Relaxed structures from a DFT study of an O vacancy near the interface of amorphous ZrO2 on amorphous SiO2

They can include metastable forms and reference structures, such as a clean host or a free molecule. Learned potentials proposed many of the starting structures, and made any amorphous part.

A periodic cell (O149Si35Zr40, charge +2), relaxed in r2SCAN:
224
Lattice="11 0 0 0 11 0 0 0 24.5741" pbc="T T T"
O 6.998 3.255 0.029
Si 8.254 2.224 0.17
Zr 8.065 7.429 0.16
Zr 3.323 10.753 0.228
O 1.418 3.275 0.458
O 0.957 8.713 0.579
Zr 4.272 7.52 0.895
O 7.723 0.986 1.127
O 9.432 2.92 1.073
Zr 10.886 4.472 1.175
O 6.166 8.037 1.16
O 1.665 0.374 1.292
Zr 10.822 10.339 1.299
O 8.96 9.203 1.403
Zr 6.987 9.999 1.476
O 4.056 0.938 1.89
O 3.502 9.31 1.874
Zr 2.405 2.196 2.03
O 8.678 6.53 1.965
O 0.728 5.816 2.333
O 3.388 6.702 2.502
O 10.386 0.774 2.643
O 4.068 3.419 2.648
Zr 5.626 2.002 2.921
O 7.268 3.174 2.924
O 0.119 9.04 2.945
O 5.781 10.831 3.017
Zr 9.104 2.094 3.195
O 9.684 4.257 3.215
O 1.074 3.206 3.25
Zr 7.823 5.189 3.346
Zr 1.557 7.62 3.263
Zr 9.231 8.218 3.328
O 7.376 9.016 3.258
Zr 3.645 10.45 3.542
O 5.908 5.625 3.749
Zr 3.975 5.184 3.822
O 2.427 1.041 3.876
O 8.062 0.644 4.263
Zr 0.281 4.973 4.401
O 10.813 7.078 4.403
O 2.672 8.781 4.497
O 8.256 6.721 4.611
O 2.115 5.966 4.656
O 5.287 1.76 4.777
Zr 6.635 10.007 4.89
Zr 1.119 1.948 5.127
O 9.974 2.354 5.14
O 9.131 9.135 5.268
O 4.636 10.179 5.255
O 3.789 3.872 5.397
O 7.568 4.423 5.543
O 6.073 8.138 5.589
O 0.246 0.141 5.689
O 4.388 6.278 5.708
O 1.231 3.865 5.813
Zr 9.152 0.315 6.026
Zr 6.48 6.194 5.977
O 10.119 5.311 6.105
Zr 9.717 7.347 6.255
Zr 4.055 8.396 6.261
Zr 4.391 2.243 6.541
O 2.361 1.618 6.733
Zr 9.025 3.624 6.721
Zr 2.696 5.167 6.711
O 7.239 10.653 6.703
O 8.362 1.796 7.161
O 0.408 8.039 7.157
O 8.027 6.83 7.254
Zr 0.793 10.074 7.285
O 2.744 9.718 7.432
O 4.838 0.546 7.637
O 3.103 7.024 7.588
O 5.915 2.88 7.737
O 9.754 10.354 7.779
O 3.386 3.667 8.032
O 5.034 8.742 8.01
O 10.96 3.051 8.078
O 1.195 5.488 8.123
O 5.814 5.766 8.162
Zr 6.744 0.944 8.31
O 8.724 4.224 8.619
Zr 1.756 2.229 8.702
O 0.875 0.419 8.794
Zr 1.587 7.401 8.912
Zr 3.958 10.348 9.105
Zr 7.771 6.068 9.163
Zr 5.059 3.999 9.42
Zr 10.773 4.617 9.384
O 9.774 6.489 9.412
Zr 4.828 7.363 9.472
O 8.375 1.133 9.713
O 3.317 1.297 9.65
O 0.345 8.933 9.666
O 6.024 10.452 9.722
O 3.108 8.497 9.782
Zr 10.03 10.789 9.807
O 6.865 7.625 9.947
O 3.749 5.754 10.041
O 5.917 2.209 10.214
O 1.324 3.508 10.411
O 6.805 4.654 10.36
O 1.037 6.263 10.636
Zr 7.913 2.91 10.717
O 9 9.272 10.782
O 9.781 3.73 11.037
Zr 10.38 7.688 11.084
O 10.783 0.925 11.195
O 3.938 3.636 11.193
Zr 6.987 9.376 11.176
O 5.04 8.307 11.447
O 3.82 10.565 11.438
Zr 4.157 1.654 11.601
Zr 2.538 5.063 11.646
Zr 0.168 2.597 12.099
O 8.934 6.641 12.073
O 7.337 10.943 12.281
Si 4.132 9.288 12.385
O 2.302 1.881 12.514
O 7.869 2.457 12.604
O 0.353 7.922 12.751
O 5.435 1.59 13.084
O 0.985 4.346 13.141
Si 7.006 1.214 13.216
O 3.443 5.921 13.175
O 7.239 8.217 13.156
O 2.919 8.675 13.25
Si 8.373 7.069 13.512
O 5.217 9.755 13.537
Si 1.814 1.422 14.026
O 0.263 1.846 13.953
O 2.01 10.86 14.201
Si 0.051 7.646 14.312
Si 6.137 8.678 14.319
O 9.618 4.186 14.422
O 7.691 5.892 14.372
Si 4.286 6.06 14.548
O 9.445 7.83 14.469
Si 0.21 4.6 14.595
O 5.319 7.327 14.569
Si 2.318 9.354 14.611
O 7.464 0.909 14.725
O 5.037 4.635 14.768
O 0.419 6.175 14.822
O 2.75 2.2 15.065
O 0.959 8.678 15.145
Si 8.383 4.772 15.33
O 7.014 9.384 15.474
O 3.405 9.311 15.809
O 7.194 3.818 15.914
O 3.435 6.319 15.92
Si 7.614 10.859 15.922
O 0.68 3.888 15.956
Si 5.577 3.943 16.14
O 4.902 2.499 16.451
O 9.138 10.902 16.484
Si 3.357 2.036 16.557
O 9.132 5.428 16.604
O 0.252 1.457 17.029
O 3.067 0.544 17.076
O 6.692 0.324 17.153
Si 0.851 2.973 17.271
Si 3.325 9.978 17.285
O 5.072 4.885 17.382
Si 4.195 6.263 17.362
O 2.45 2.951 17.544
O 5.303 7.432 17.568
Si 9.97 0.667 17.653
O 4.682 9.903 18.099
Si 8.9 5.727 18.168
O 2.297 9.119 18.195
O 7.615 6.628 18.342
Si 6.134 10.462 18.378
O 9.111 1.811 18.455
O 3.108 6.541 18.531
O 0.098 3.534 18.596
Si 6.441 7.614 18.706
O 7.018 9.132 18.681
O 10.17 6.517 18.76
O 10.366 10.579 18.793
O 8.637 4.353 18.979
Si 9.656 3.135 19.229
Si 2.562 7.907 19.248
O 6.064 0.418 19.655
O 1.198 7.567 19.985
Si 10.653 7.21 20.121
O 5.905 7.22 20.191
Si 9.901 10.194 20.295
O 3.591 8.4 20.423
O 9.858 8.588 20.456
O 8.448 10.783 20.672
O 9.75 2.905 20.848
Si 7.061 0.563 20.888
O 7.277 2.133 21.128
Si 4.725 7.578 21.23
O 10.949 10.871 21.342
O 10.454 6.171 21.37
O 4.019 6.251 21.834
Si 8.507 2.85 21.875
O 6.306 10.963 22.181
O 7.974 4.295 22.377
O 5.407 8.466 22.438
Si 0.467 0.311 22.787
O 1.078 1.831 22.759
O 2.715 4.053 22.833
O 5.325 4.25 22.879
Si 10.727 6.548 22.916
O 1.117 7.437 22.861
Si 3.962 5.118 22.989
O 1.751 10.251 23.135
O 8.824 1.987 23.238
Si 6.128 9.726 23.155
Si 6.795 4.442 23.488
O 9.549 7.472 23.49
Si 2.128 2.75 23.589
Si 1.67 8.655 23.722
O 7.482 9.29 23.92
O 10.48 0.031 24.016
O 10.814 5.307 23.977
O 3.269 8.622 24.014
O 3.25 1.761 24.21
O 6.989 5.876 24.184
O 3.914 5.867 24.422
O 5.335 10.342 24.483

A periodic cell (O149Si35Zr40, charge +2), relaxed in HSE06:
224
Lattice="11 0 0 0 11 0 0 0 24.5741" pbc="T T T"
O 7.017 3.258 0.032
Si 8.267 2.224 0.169
Zr 8.053 7.435 0.185
Zr 3.328 10.758 0.256
O 1.419 3.269 0.478
O 0.969 8.741 0.585
Zr 4.268 7.533 0.92
O 7.741 0.977 1.11
O 9.438 2.92 1.081
Zr 10.892 4.462 1.176
O 6.155 8.052 1.168
O 1.671 0.367 1.321
Zr 10.82 10.334 1.303
O 8.946 9.21 1.412
Zr 6.981 10.014 1.477
O 4.051 0.952 1.921
O 3.543 9.336 1.879
O 8.641 6.543 1.997
Zr 2.396 2.186 2.052
O 0.729 5.79 2.346
O 3.38 6.716 2.521
O 10.363 0.761 2.636
O 4.045 3.426 2.684
O 7.264 3.158 2.946
O 0.102 9.009 2.93
Zr 5.601 2.022 2.962
O 5.792 10.863 3.026
Zr 9.104 2.085 3.195
O 9.675 4.253 3.213
O 1.054 3.181 3.259
Zr 1.54 7.606 3.289
Zr 9.212 8.22 3.329
O 7.373 9.043 3.26
Zr 7.824 5.177 3.377
Zr 3.642 10.459 3.546
Zr 3.976 5.201 3.84
O 5.909 5.611 3.764
O 2.416 1.038 3.893
O 8.074 0.643 4.277
Zr 0.283 4.957 4.388
O 10.8 7.062 4.393
O 2.664 8.789 4.478
O 8.239 6.733 4.614
O 2.107 5.964 4.663
O 5.258 1.768 4.801
Zr 6.635 10.015 4.887
Zr 1.112 1.947 5.137
O 9.974 2.352 5.136
O 4.638 10.161 5.235
O 9.142 9.124 5.266
O 3.804 3.905 5.422
O 7.575 4.444 5.544
O 6.073 8.151 5.6
O 0.241 0.157 5.722
O 4.386 6.304 5.701
O 1.238 3.864 5.795
Zr 9.146 0.326 6.033
Zr 6.479 6.22 5.973
O 10.12 5.301 6.074
Zr 9.716 7.335 6.231
Zr 4.049 8.404 6.258
Zr 4.378 2.266 6.561
O 2.36 1.645 6.739
Zr 9.028 3.633 6.706
Zr 2.686 5.175 6.71
O 7.242 10.669 6.69
O 8.355 1.812 7.149
O 8.04 6.821 7.245
O 0.384 8.044 7.152
Zr 0.77 10.07 7.302
O 2.725 9.72 7.429
O 4.838 0.556 7.63
O 3.084 7.028 7.567
O 5.901 2.882 7.746
O 9.745 10.371 7.782
O 3.383 3.682 8.037
O 5.014 8.74 8
O 10.974 3.067 8.079
O 1.186 5.504 8.116
O 5.816 5.78 8.159
Zr 6.737 0.949 8.295
O 8.746 4.25 8.585
Zr 1.752 2.229 8.696
O 0.855 0.433 8.786
Zr 1.586 7.412 8.896
Zr 7.77 6.063 9.144
Zr 3.963 10.347 9.085
Zr 5.065 4.005 9.416
Zr 10.774 4.622 9.378
O 9.761 6.477 9.439
Zr 4.832 7.37 9.467
O 3.303 1.283 9.635
O 0.342 8.935 9.643
O 8.361 1.135 9.698
O 6.03 10.448 9.691
O 3.114 8.494 9.762
Zr 10.022 10.803 9.8
O 6.86 7.615 9.936
O 3.777 5.761 10.049
O 5.908 2.217 10.206
O 6.824 4.637 10.327
O 1.322 3.521 10.399
O 1.05 6.277 10.616
Zr 7.91 2.894 10.714
O 9.003 9.279 10.759
O 9.779 3.703 11.008
Zr 10.379 7.697 11.068
Zr 6.992 9.374 11.142
O 10.766 0.937 11.178
O 3.924 3.634 11.164
O 5.05 8.332 11.427
O 3.833 10.574 11.416
Zr 4.152 1.658 11.575
Zr 2.545 5.072 11.624
Zr 0.184 2.6 12.071
O 8.945 6.665 12.072
O 7.313 10.927 12.257
Si 4.139 9.305 12.371
O 2.306 1.882 12.5
O 7.848 2.436 12.583
O 0.347 7.931 12.728
O 5.422 1.579 13.054
O 0.967 4.351 13.116
O 7.238 8.227 13.136
Si 6.987 1.195 13.196
O 3.44 5.91 13.159
O 2.924 8.696 13.234
Si 8.379 7.091 13.505
O 5.212 9.759 13.534
O 0.263 1.863 13.92
Si 1.806 1.425 14.008
O 1.977 10.862 14.178
Si 0.049 7.654 14.287
Si 6.137 8.68 14.299
O 9.604 4.196 14.429
O 7.701 5.917 14.37
Si 4.285 6.064 14.53
O 5.317 7.33 14.54
O 9.449 7.857 14.453
Si 0.197 4.602 14.573
Si 2.312 9.367 14.595
O 7.449 0.891 14.703
O 5.031 4.642 14.756
O 0.402 6.178 14.79
O 2.741 2.183 15.059
O 0.965 8.671 15.123
Si 8.377 4.795 15.333
O 7.015 9.378 15.457
O 3.384 9.342 15.803
O 7.183 3.844 15.907
O 0.674 3.896 15.935
O 3.442 6.332 15.902
Si 7.608 10.852 15.908
Si 5.566 3.953 16.13
O 4.886 2.513 16.44
O 9.127 10.911 16.481
Si 3.344 2.042 16.553
O 9.119 5.45 16.61
O 0.234 1.472 17.012
O 6.684 0.31 17.138
O 3.059 0.558 17.094
Si 0.836 2.984 17.252
Si 4.188 6.268 17.349
Si 3.313 9.991 17.287
O 5.058 4.89 17.369
O 2.432 2.961 17.527
Si 9.962 0.679 17.645
O 5.295 7.429 17.577
O 4.674 9.911 18.091
Si 8.89 5.736 18.176
O 2.296 9.122 18.198
O 9.104 1.821 18.445
O 7.604 6.631 18.354
Si 6.127 10.461 18.37
O 3.094 6.543 18.508
O 0.085 3.542 18.577
Si 6.429 7.614 18.714
O 7.001 9.131 18.682
O 10.15 6.521 18.788
O 10.372 10.605 18.793
O 8.629 4.356 18.971
Si 9.648 3.142 19.218
Si 2.558 7.901 19.239
O 6.078 0.419 19.646
O 1.2 7.55 19.979
Si 10.653 7.22 20.137
O 5.902 7.223 20.2
Si 9.919 10.214 20.296
O 3.586 8.381 20.417
O 9.885 8.611 20.458
O 8.463 10.791 20.667
O 9.74 2.912 20.835
Si 7.069 0.556 20.883
O 7.278 2.122 21.139
Si 4.72 7.576 21.234
O 10.45 6.202 21.401
O 10.962 10.888 21.35
O 4.026 6.249 21.848
Si 8.507 2.85 21.873
O 6.319 10.945 22.169
O 7.971 4.292 22.371
O 5.389 8.475 22.437
Si 0.491 0.319 22.793
O 1.105 1.836 22.769
O 2.736 4.056 22.873
O 5.336 4.26 22.902
Si 10.729 6.566 22.946
O 1.114 7.458 22.882
Si 3.977 5.128 23.012
O 1.775 10.262 23.142
O 8.84 2.001 23.239
Si 6.119 9.725 23.157
Si 6.811 4.446 23.496
O 9.551 7.47 23.544
Si 2.143 2.751 23.615
Si 1.68 8.674 23.733
O 7.461 9.279 23.934
O 10.513 0.036 24.026
O 10.831 5.32 24.002
O 3.272 8.633 24.046
O 7.018 5.875 24.192
O 3.249 1.76 24.252
O 3.937 5.891 24.436
O 5.334 10.363 24.478

A periodic cell (O149Si35Zr40, charge +1, net moment 1 μB), relaxed in HSE06:
224
Lattice="11 0 0 0 11 0 0 0 24.5741" pbc="T T T"
O 7.035 3.804 0.091
Zr 7.998 7.464 0.144
Si 7.933 2.45 0.203
Zr 3.19 10.647 0.37
O 1.208 9.314 0.539
O 1.127 3.368 0.563
O 6.912 1.363 0.908
Zr 4.32 7.567 0.929
O 9.231 2.897 1.106
Zr 10.602 4.68 1.199
O 6.203 8.057 1.208
O 9.096 8.886 1.313
Zr 10.701 10.499 1.406
Zr 7.196 10.18 1.466
O 8.709 6.178 1.752
O 8.878 0.272 1.941
O 3.914 0.865 1.952
O 3.422 9.274 1.984
Zr 2.186 2.105 2.113
O 0.681 5.868 2.329
O 0.16 1.246 2.489
O 3.442 6.707 2.54
O 4.089 3.385 2.586
Zr 5.615 1.988 2.746
O 0.178 9.059 2.897
O 5.855 10.82 2.969
Zr 9.243 1.936 3.109
O 7.375 3.005 3.058
O 9.798 4.163 3.231
O 7.557 9.084 3.227
Zr 7.877 5.017 3.319
Zr 1.678 7.661 3.342
Zr 9.313 8.138 3.284
O 1.388 3.359 3.51
Zr 3.744 10.49 3.613
O 5.963 5.49 3.723
Zr 4.006 5.094 3.769
O 2.433 0.973 3.953
O 8.237 0.59 4.375
Zr 0.384 4.984 4.409
O 10.924 7.107 4.43
O 8.338 6.643 4.475
O 2.734 8.801 4.589
O 5.232 1.681 4.653
O 2.204 5.97 4.661
Zr 6.78 10.001 4.865
O 10.082 2.324 5.145
Zr 1.21 2.01 5.191
O 9.224 9.064 5.244
O 4.782 10.123 5.262
O 3.873 3.87 5.409
O 7.649 4.397 5.528
O 6.205 8.116 5.547
O 0.336 0.153 5.724
O 4.489 6.278 5.69
O 1.293 3.918 5.93
Zr 6.559 6.179 5.888
Zr 9.256 0.324 6.093
O 10.18 5.31 6.07
Zr 9.81 7.346 6.234
Zr 4.177 8.366 6.258
Zr 4.505 2.206 6.465
O 2.484 1.627 6.749
Zr 9.114 3.615 6.654
Zr 2.793 5.151 6.717
O 7.346 10.636 6.715
O 8.46 1.801 7.196
O 8.104 6.784 7.191
O 0.477 8.03 7.182
Zr 0.902 10.06 7.267
O 2.845 9.693 7.435
O 4.931 0.534 7.632
O 3.193 7.007 7.587
O 5.995 2.846 7.691
O 9.872 10.3 7.802
O 3.483 3.658 8.041
O 5.131 8.71 8.002
O 0.084 3.011 8.118
O 1.283 5.494 8.143
O 5.885 5.737 8.163
Zr 6.83 0.921 8.299
O 8.86 4.238 8.541
Zr 1.872 2.212 8.693
O 0.982 0.394 8.771
Zr 1.68 7.394 8.91
Zr 7.846 6.018 9.092
Zr 4.061 10.322 9.08
Zr 5.162 3.961 9.38
Zr 10.864 4.597 9.362
O 9.833 6.452 9.434
Zr 4.921 7.335 9.458
O 8.458 1.077 9.72
O 3.403 1.257 9.651
O 0.437 8.898 9.707
O 6.124 10.414 9.698
O 3.215 8.475 9.767
Zr 10.152 10.748 9.804
O 6.951 7.567 9.935
O 3.852 5.741 10.063
O 6.007 2.178 10.175
O 6.932 4.584 10.295
O 1.419 3.511 10.422
O 1.129 6.248 10.628
Zr 8.001 2.839 10.716
O 9.094 9.249 10.778
O 9.857 3.676 11.001
Zr 10.443 7.64 11.073
Zr 7.083 9.333 11.131
O 10.884 0.92 11.164
O 4.027 3.608 11.152
O 5.138 8.305 11.434
O 3.919 10.552 11.421
Zr 4.224 1.637 11.576
Zr 2.634 5.046 11.607
Zr 0.264 2.591 12.063
O 8.986 6.629 12.078
O 7.364 10.86 12.303
Si 4.21 9.274 12.364
O 2.388 1.878 12.514
O 7.938 2.368 12.587
O 0.403 7.83 12.748
O 5.497 1.56 13.053
Si 7.052 1.15 13.213
O 1.005 4.319 13.163
O 3.501 5.874 13.176
O 7.281 8.189 13.157
O 2.964 8.666 13.191
Si 8.416 7.045 13.508
O 5.242 9.718 13.567
O 0.318 1.831 13.912
Si 1.861 1.404 14.006
O 2.034 10.838 14.153
Si 0.089 7.592 14.305
Si 6.182 8.645 14.317
O 7.73 5.865 14.362
O 9.64 4.157 14.487
O 9.488 7.799 14.466
Si 2.344 9.332 14.549
Si 0.238 4.558 14.618
Si 4.33 6.029 14.553
O 5.366 7.292 14.578
O 7.467 0.865 14.742
O 5.067 4.603 14.789
O 0.441 6.134 14.859
O 2.773 2.161 15.079
O 0.997 8.65 15.099
Si 8.401 4.77 15.358
O 7.054 9.348 15.481
O 3.408 9.296 15.762
O 7.212 3.818 15.948
O 3.478 6.294 15.923
Si 7.649 10.818 15.938
O 0.696 3.86 15.999
Si 5.593 3.909 16.162
O 4.923 2.459 16.459
O 9.179 10.892 16.481
Si 3.375 2.001 16.568
O 9.109 5.472 16.628
O 3.079 0.511 17.082
O 0.272 1.437 17.055
O 6.774 0.249 17.214
Si 3.336 9.942 17.241
Si 0.874 2.943 17.311
O 5.053 4.826 17.403
Si 4.192 6.211 17.383
O 2.475 2.913 17.561
O 5.309 7.351 17.65
Si 9.974 0.672 17.666
O 4.718 9.837 17.992
Si 8.919 5.74 18.199
O 2.322 9.087 18.165
O 9.116 1.831 18.439
Si 6.135 10.389 18.401
O 3.074 6.502 18.52
O 7.613 6.583 18.453
O 0.141 3.474 18.663
O 10.182 6.566 18.753
Si 6.417 7.539 18.811
O 6.977 9.059 18.784
O 10.338 10.616 18.84
O 8.706 4.359 18.996
Si 2.574 7.887 19.232
Si 9.674 3.114 19.269
O 5.972 0.335 19.676
O 1.209 7.603 19.988
Si 10.661 7.263 20.113
O 5.865 7.12 20.281
Si 9.844 10.239 20.334
O 3.611 8.375 20.395
O 9.869 8.633 20.459
O 8.366 10.777 20.679
Si 6.972 0.555 20.899
O 9.663 2.867 20.887
O 7.187 2.136 21.037
Si 4.693 7.576 21.296
O 10.468 6.236 21.362
O 10.838 10.947 21.406
Si 8.357 2.879 21.852
O 3.91 6.315 21.957
O 6.236 0.033 22.23
O 7.851 4.367 22.216
O 5.383 8.54 22.423
O 1.051 1.963 22.691
Si 0.521 0.417 22.768
O 5.246 4.271 22.828
Si 10.561 6.698 22.903
O 0.927 7.616 22.986
O 1.831 10.349 22.952
O 2.663 4.08 23.057
Si 3.912 5.148 23.093
Si 6.025 9.8 23.211
O 8.508 2.096 23.286
Si 6.719 4.69 23.33
O 9.335 7.621 23.311
Si 1.683 8.822 23.655
Si 1.907 2.837 23.76
O 6.81 6.219 23.753
O 10.614 5.49 23.988
O 3.239 8.565 24.011
O 7.402 9.441 24.005
O 10.672 0.23 24.112
O 2.81 1.712 24.535
O 3.984 5.877 24.529
O 5.147 10.326 24.496

A periodic cell (O149Si35Zr40), relaxed in HSE06:
224
Lattice="11 0 0 0 11 0 0 0 24.5741" pbc="T T T"
O 5.15 10.211 0.001
O 6.987 3.668 0.076
Si 7.964 2.37 0.199
Zr 7.977 7.367 0.151
Zr 3.118 10.651 0.361
O 1.21 9.289 0.513
O 1.128 3.307 0.554
O 7.016 1.251 0.95
Zr 4.33 7.579 0.889
O 9.262 2.822 1.09
Zr 10.578 4.66 1.17
O 6.221 7.984 1.262
O 8.974 8.686 1.414
O 8.688 5.839 1.5
Zr 7.257 10.094 1.514
Zr 10.948 10.639 1.481
O 3.941 0.858 1.915
O 9.019 0.152 2.032
O 3.379 9.198 1.968
Zr 2.195 2.071 2.079
O 0.648 5.883 2.308
O 3.458 6.673 2.499
O 4.176 3.378 2.586
O 0.193 1.374 2.68
Zr 5.636 1.949 2.738
O 0.242 9.115 2.9
O 7.38 3.011 3.011
O 5.815 10.798 2.968
Zr 9.236 1.909 3.116
O 9.81 4.146 3.234
Zr 7.897 4.993 3.208
Zr 1.714 7.656 3.286
Zr 9.363 8.31 3.402
O 7.553 9.168 3.357
O 1.47 3.428 3.501
Zr 3.688 10.467 3.547
Zr 4.023 5.078 3.733
O 5.988 5.523 3.683
O 2.531 1.036 3.987
O 8.359 6.681 4.342
O 8.2 0.632 4.411
Zr 0.402 5.005 4.366
O 10.956 7.145 4.439
O 2.231 5.977 4.636
O 2.724 8.773 4.581
O 5.381 1.691 4.693
Zr 6.676 10.147 4.893
Zr 1.209 2.045 5.129
O 10.057 2.341 5.169
O 9.335 9.114 5.333
O 4.677 10.182 5.265
O 3.893 3.878 5.403
O 7.644 4.432 5.487
O 6.184 8.21 5.528
O 0.335 0.191 5.706
O 4.527 6.298 5.669
Zr 6.588 6.261 5.721
O 1.292 3.935 5.921
O 10.19 5.323 6.043
Zr 9.252 0.362 6.115
Zr 4.166 8.387 6.243
Zr 9.867 7.338 6.26
Zr 4.515 2.209 6.436
Zr 9.081 3.648 6.603
O 2.479 1.653 6.729
Zr 2.796 5.165 6.689
O 7.343 10.67 6.746
O 8.093 6.786 7.125
O 8.451 1.84 7.22
O 0.491 8.062 7.218
Zr 0.912 10.102 7.24
O 2.845 9.71 7.432
O 4.934 0.555 7.639
O 3.185 7.023 7.561
O 5.981 2.869 7.698
O 9.896 10.355 7.822
O 3.479 3.688 8.04
O 5.125 8.73 8.002
O 0.099 3.016 8.146
O 1.279 5.518 8.129
O 5.848 5.756 8.235
Zr 6.831 0.96 8.318
O 8.878 4.278 8.504
Zr 1.887 2.235 8.659
O 1.021 0.395 8.776
Zr 1.693 7.412 8.914
Zr 7.826 6.026 9.042
Zr 4.054 10.345 9.072
Zr 10.865 4.619 9.345
Zr 5.162 3.989 9.369
O 9.818 6.484 9.412
Zr 4.934 7.357 9.453
O 8.462 1.088 9.743
O 3.415 1.286 9.655
O 0.439 8.908 9.744
O 6.121 10.431 9.707
O 3.217 8.499 9.766
Zr 10.181 10.754 9.815
O 6.967 7.586 9.929
O 3.816 5.788 10.072
O 6.011 2.195 10.182
O 6.957 4.588 10.286
O 1.429 3.543 10.432
O 1.107 6.256 10.618
Zr 8.004 2.847 10.733
O 9.098 9.27 10.792
O 9.857 3.692 10.995
Zr 10.428 7.639 11.065
Zr 7.087 9.352 11.122
O 10.901 0.938 11.171
O 4.039 3.641 11.156
O 5.145 8.326 11.441
O 3.92 10.576 11.426
Zr 4.23 1.664 11.565
Zr 2.631 5.07 11.594
Zr 0.276 2.62 12.046
O 8.966 6.64 12.083
O 7.353 10.862 12.329
Si 4.209 9.294 12.362
O 2.397 1.899 12.516
O 7.932 2.374 12.607
O 0.397 7.794 12.749
O 5.489 1.575 13.06
Si 7.04 1.158 13.228
O 0.993 4.335 13.177
O 3.49 5.889 13.187
O 7.271 8.205 13.175
O 2.952 8.685 13.175
Si 8.401 7.055 13.511
O 5.222 9.731 13.586
O 0.315 1.854 13.903
Si 1.854 1.418 13.997
O 2.008 10.849 14.147
Si 0.079 7.58 14.305
Si 6.168 8.66 14.328
O 7.716 5.872 14.365
O 9.626 4.16 14.49
O 9.479 7.799 14.471
Si 2.325 9.343 14.532
Si 0.225 4.556 14.627
Si 4.319 6.041 14.559
O 5.356 7.304 14.593
O 7.44 0.881 14.767
O 5.058 4.613 14.796
O 0.425 6.132 14.89
O 2.763 2.159 15.084
O 0.984 8.652 15.086
Si 8.389 4.776 15.357
O 7.03 9.367 15.501
O 3.383 9.304 15.751
O 3.472 6.298 15.935
O 0.675 3.848 16.009
O 7.202 3.824 15.952
Si 7.636 10.832 15.959
Si 5.583 3.912 16.163
O 4.915 2.46 16.459
O 9.175 10.895 16.482
Si 3.367 2.001 16.57
O 9.1 5.478 16.624
O 3.079 0.513 17.093
O 0.27 1.423 17.075
Si 3.337 9.942 17.231
O 6.795 0.265 17.262
Si 0.865 2.934 17.32
O 5.042 4.819 17.411
Si 4.189 6.209 17.393
O 2.468 2.913 17.564
Si 9.96 0.668 17.678
O 5.314 7.339 17.658
O 4.738 9.828 17.941
Si 8.928 5.747 18.195
O 2.34 9.091 18.175
O 9.103 1.839 18.43
Si 6.131 10.382 18.42
O 3.073 6.503 18.53
O 7.625 6.59 18.458
O 0.136 3.465 18.674
O 10.198 6.572 18.733
Si 6.419 7.531 18.821
O 6.975 9.051 18.79
O 10.304 10.614 18.859
O 8.709 4.367 18.991
Si 2.586 7.892 19.246
Si 9.662 3.113 19.271
O 5.921 0.282 19.723
O 1.211 7.621 19.986
Si 10.667 7.258 20.107
O 5.871 7.106 20.285
O 3.63 8.37 20.404
Si 9.811 10.223 20.354
O 9.86 8.617 20.46
O 8.319 10.732 20.687
Si 6.931 0.509 20.944
O 9.632 2.855 20.883
O 7.161 2.09 21.048
O 10.478 6.203 21.328
Si 4.704 7.558 21.312
O 10.778 10.946 21.432
Si 8.332 2.841 21.857
O 3.915 6.286 21.936
O 7.808 4.317 22.237
O 6.218 -0.001 22.291
O 5.408 8.501 22.444
O 1.041 1.949 22.675
Si 0.494 0.414 22.786
O 5.193 4.21 22.839
Si 10.572 6.64 22.881
O 0.893 7.622 22.94
O 1.797 10.338 22.926
O 2.615 4.088 23.026
Si 3.88 5.13 23.088
O 8.524 2.038 23.27
O 9.305 7.498 23.304
Si 6.027 9.754 23.276
Si 6.665 4.611 23.357
Si 1.669 8.806 23.624
Si 1.913 2.818 23.742
O 6.723 6.136 23.791
O 10.712 5.421 23.933
O 3.224 8.545 23.956
O 7.421 9.382 24.03
O 10.679 0.249 24.149
O 2.885 1.724 24.464
O 3.94 5.874 24.512
